Calculated properties

formula	functional	remark	reaction energy for separately adsorbed reactants and products [eV]
reaction Mo((CH3)3CN)2Cl2* + SiH3* → Mo((CH3)3CN)2Cl* + SiH3Cl* on Mo(110)	rev-vdW-DF2	this method puts whole depositions too far uphill	0.83